First-principles data

Within r²SCAN+rVV10, one Au atom on free-standing graphene with a divacancy whose 4 rim atoms are replaced by N (where it lands) is found to have a q_Bader(Au) of 1.07 e, a site-projected moment of Au (Hirshfeld scheme) of 0.00 μ_B, a N↑ − N↓ of 0 μ_B and a d_min(Au–N) of 1.96 Å.

one Au atom on free-standing monolayer h-BN with a single B vacancy (where it lands) was studied in r²SCAN+rVV10, where its q_Bader(Au) equals 0.75 e, its site-projected moment of Au (Hirshfeld scheme) equals 0.79 μ_B, its N↑ − N↓ equals 2 μ_B and its d_min(Au–N) equals 2.03 Å.

Within r²SCAN+rVV10, one Au atom on free-standing monolayer 1H-MoS2 with one S vacancy in the upper face, at 4% biaxial tension (where it lands from below) is found to have a q_Bader(Au) of 0.08 e, a site-projected moment of Au (Hirshfeld scheme) of 0.03 μ_B, a N↑ − N↓ of 1 μ_B and a d_min(Au–S) of 2.24 Å.